[r²SCAN] Rb2Ba3Mo3Re2O20 (I4_1/a, no. 88): equilibrium crystal shape (ECS) elongation = 1, Wulff shape flatness = 2.37, area fraction of the dominant facet family in the Wulff shape = 48 %, ⟨γ⟩_Wulff = 0.30 J m⁻², formation energy of a 5 nm nanoparticle = -2.419 eV/atom, sphericity of the Wulff shape = 0.82